Calculated properties

With ωB97X-D3(BJ), we obtain for the gas-phase conversion of WOCl3F to WOCl2F2 via protonolysis by HF with release of HCl a new H–Cl bond length in the second product of 1.28 Å and a Mayer bond order (MBO) of the newly formed H–Cl bond in the second product of 0.99.